Cu substituting for Al at the Σ5 (310)[001] symmetric tilt grain boundary in θ-CuAl2 (one antisite atom per 0.91 nm²) was studied in GGA-PBEsol (remark: not checked against measurements), where its energy change on moving the solute from a substitutional site in bulk CuAl2 to the most stable segregation site equals -0.57 eV.